Simulation summary

At the GGA-PBEsol level, the (0001) facet of rhombohedral Al$_2$Ga$_2$Rh$_3$ (R$\bar{3}$m, no. 166) (film thickness 20.2 Å) shows an electron work function of 4.75 eV.
According to GGA-PBEsol, the (010) facet of orthorhombic InZr$_4$Sc (Cmmm, no. 65) (film thickness 21.2 Å) has a specific surface energy of 2.00 J m⁻².
At the r²SCAN level, an In-for-Zn substitution in a sheet of ZnSnS$_2$ (substitution level 1/8) (remark: doubtful) shows an ionization potential (IP) of 5.18 eV.
According to GGA-PBEsol, the (001) surface of ScAgSe2 (P212121) (13.1 Å film) has a specific surface energy of 0.46 J m⁻².
According to optB88-vdW, Zn substituting for Al (site 1 of 2) in InAl3As2Sb2 (Cmm2) (1 in 12) has a theoretical largest energy gap near the Fermi level of 0.494 eV and a theoretical gap between the highest occupied and lowest unoccupied levels of 0.000 eV.
At the r²SCAN+D3(BJ) level, monoclinic Zr$_3$S$_2$Se$_3$Te (Cm, no. 8) shows an average volume per atom of 25.9 Å^3/atom.
At the MS-B86bl level, the (010) facet of orthorhombic Al$_2$BAs$_3$ (Imm2, no. 44) (film thickness 11.4 Å) shows a theoretical minimum direct band gap of 1.103 eV.
According to optB86b-vdW, a Ru-for-Cd substitution in rhombohedral cadmium carbodiimide (CdCN$_2$) (R$\bar{3}$m, no. 166) (substitution level 1/8) has a theoretical gap between the highest occupied and lowest unoccupied levels of 0.899 eV.
At the LDA level, orthorhombic Ir$_4$ZrHf$_3$Ca$_2$ (C222, no. 21) shows a ΔE$_f$ of -0.73 eV atom⁻¹.
According to GGA-PBEsol, the (100) facet of monoclinic Al$_5$P$_2$As$_3$ (C2, no. 5) (film thickness 8.8 Å) has an E$_{vac}$ − E$_{CBM}$ of 4.49 eV.
At the r²SCAN+rVV10 level, tetragonal NiPtFe$_2$ (I4/mmm, no. 139) (remark: doubtful: it includes the strain energy of another functional's geometry) shows a ΔE$_f$ of -0.23 eV atom⁻¹.
According to HSE, a H-for-O substitution (next to 1 Al and 1 Si) in sillimanite (Al$_2$SiO$_5$) (substitution level 1/20) has a length of lattice vector a of 7.640 Å, a unit-cell parameter b of 5.750 Å, a cell length c of 7.628 Å, a mean dopant-site bond length (CN = 2) of 1.751 Å and a ΔV$_{atom}$/V$_{atom}$ of 0.830 %.